- FeIn2SnO6 [P1]: r2SCAN+U shifted to the HSE06 gap long-wavelength refractive index 2.06, high-frequency dielectric constant ε_∞ 4.24, refractive index at 589 nm 2.12, double refraction at long wavelengths 0.045, optical birefringence at 589 nm 0.052, absorption threshold for vertical transitions at α = 1 μm⁻¹ 2.81 eV
- SrY3Ag4 [P4/mmm]: DFT-r2SCAN unscreened Drude ħω_p 4.81 eV, lowest principal unscreened plasma frequency 4.73 eV, lowest plasmon frequency 10.98 eV, Q_LSP (−ε′/ε″) at 633 nm 0.47, α_s (opaque sample) 38 %, visible light transmittance of a 10 nm film 52 %
- YNi5P3 [Cmcm]: DFT-r2SCAN number of electrons in occupied 4d states per Y atom 2.2, E_F-referenced center of mass of the occupied Y 4d partial DOS -3.30 eV, number of electrons in occupied 3d states per Ni atom 8.8, E_F-referenced center of mass of the occupied Ni 3d partial DOS -2.58 eV, number of electrons in occupied 3p states per P atom 3.9, E_F-referenced center of mass of the occupied P 3p partial DOS -5.40 eV
- Ti6Sn2Sb [P-62m]: DFT-r2SCAN number of electrons in occupied 5s states per Sb atom 1.5, E_F-referenced center of mass of the occupied Sb 5s partial DOS -10.76 eV, number of electrons in occupied 5p states per Sb atom 3.8, E_F-referenced center of mass of the occupied Sb 5p partial DOS -4.06 eV
- Sc6As2P3S [C2/m]: DFT-r2SCAN stiffness coefficient c11 217 GPa, stiffness coefficient c12 39.6 GPa, stiffness coefficient c13 43.0 GPa, stiffness coefficient c22 188 GPa, stiffness coefficient c23 71.1 GPa, stiffness coefficient c33 183 GPa
- Ti6ZnSn [P-6m2]: DFT-r2SCAN ρλ product along the least favorable axis 50.0 ×10⁻¹⁶ Ω m², spin polarisation of the current 27 %
- Na2Mn2Cl3F3 [R32]: r2SCAN+U F-site V_zz -3.07 ×10²¹ V/m², η_Q(F) 0.61
- MgW4O12 [P1]: r2SCAN+U Fermi-level density of states 0.092 per eV per atom
- NaUICl4 [C2/m]: r2SCAN+U shifted to the HSE06 gap long-wavelength refractive index 1.69, high-frequency dielectric constant ε_∞ 2.86, refractive index at 589 nm 1.73, double refraction at long wavelengths 0.059, optical birefringence at 589 nm 0.074, constringence 22
- sodium biselenate [P2_1/c]: r2SCAN shifted to the HSE06 gap long-wavelength refractive index 1.60, high-frequency dielectric constant ε_∞ 2.57, refractive index at 589 nm 1.62, double refraction at long wavelengths 0.024, optical birefringence at 589 nm 0.024, constringence 54
- Rh2InGa2 [P4/mbm]: DFT-r2SCAN intraband plasma frequency 4.90 eV, Fermi velocity v_F (rms) 7.71 ×10⁵ m/s, ρ_0λ product 16.6 ×10⁻¹⁶ Ω m², lowest free-carrier plasma energy 3.76 eV, ω_p,max 5.38 eV, resistivity × MFP along the best axis 14.2 ×10⁻¹⁶ Ω m²
- BaCa2MgSe4 [Cmcm]: r2SCAN+rVV10 stiffness coefficient c44 7.5 GPa, stiffness coefficient c55 28.2 GPa, stiffness coefficient c66 36.7 GPa